crystal	space group	functional	imaginary part of the interband dielectric function at 3 eV	imaginary part of the interband dielectric function at 5 eV
Co3Y2Ge	P63/mmc	DFT-r2SCAN	14	8.5
PtFe3	Fm-3m	DFT-r2SCAN	11	5.9